First-principles data

We ran HSE06 on C21H16O in No. 2 and found that its computed Eg^dir is 3.55 eV and its computed band gap with SOC is 3.44 eV.
We ran r²SCAN on YAg6O8Cl in No. 225 and found that its mean atoms-in-molecules (AIM) charge on Ag is 1.05 e, its mean atoms-in-molecules (AIM) charge on Y is 2.29 e, its mean atoms-in-molecules (AIM) charge on Cl is -0.76 e and its mean atoms-in-molecules (AIM) charge on O is -0.98 e.
When Tl6CdF8 in R-3 is calculated with r²SCAN, the formation enthalpy is -1.98 eV atom⁻¹.
We ran HSE06 on Cs2KBr3 in No. 164 and found that its computed Eg^dir is 5.52 eV, its computed band gap with SOC is 5.35 eV and its computed minimum direct band gap with spin-orbit coupling is 5.35 eV.
We ran r²SCAN on TiW3N4 in No. 221 and found that its density of states at the Fermi energy including spin-orbit interaction is 0.56 per eV per atom and its binding energy per atom relative to free atoms (SOC included) is 6.12 eV atom⁻¹.
When Rb5Hg2F12 in No. 12 is calculated with r²SCAN, the average volume of rubidium atoms by Bader partitioning is 25.6 Å³, the average volume of mercury atoms by Bader partitioning is 18.1 Å³ and the average volume of fluorine atoms by Bader partitioning is 16.5 Å³.
When SrCa4Mg2 in No. 65 is calculated with r²SCAN, the colour parameter L* is 87, the CIELAB red-green coordinate a* is 3, the colour coordinate b* is 10 and the colour coordinate C* (CIELAB) is 10.
When Ag2CdSnS4 in I-42m is calculated with GW (G0W0@r2SCAN), the Z factor at the valence band edge is 0.74 and the QP weight at the CBM is 0.78.